First-principles data

[DFT-r2SCAN] potassium barium antimonide KBaSb in P4/nmm: volume = 50 Å³ per atom
[DFT-PBEsol] KNaMg2Bi2 intermetallic in P4mm: elastic constant C33 = 31.22 GPa, elastic constant C44 = 8.10 GPa, Poisson's ratio (Hill average) = 0.275, longitudinal speed of sound in a polycrystal = 2.858 km/s, transverse speed of sound in a polycrystal = 1.592 km/s, elastic Debye temperature = 168.1 K
[DFT-PBEsol] calcium zinc gallium nitride CaZn2Ga2N4 in Cm (remark: doubtful): mean electronic relative permittivity = 6.982, long-wavelength refractive index (mean over directions) = 2.642
[r²SCAN+D3(BJ)] calcium aluminum tantalum oxide Ca2AlTaO6 in Fm-3m: formation energy = -3.4 eV per atom
[DFT-PBEsol] Ba2PbSnSe3S in Pm, +1% uniaxial strain along [001]: energy relative to the unstrained cell = 0.213 meV/atom, uniaxial stress, positive in tension = 0.212 GPa
[r²SCAN+D3(BJ)] LaAuOSe in P4/nmm: hole mass (harmonic mean over directions) = 0.443 m_e
[PET-OMAD-S (machine-learned potential)] L11 PtCu in R-3m, +1.5% biaxial strain in the (11-20) plane (remark: without LO-TO splitting): highest zone-center phonon frequency = 222 cm⁻¹
[PET-OMAD-S+D3(BJ) (machine-learned potential)] yttrium indium aluminum nitride YInAl2N4 in I-4, +3% biaxial strain in the (001) plane: lowest optical phonon at the zone centre (negative if imaginary) = 157.3 cm⁻¹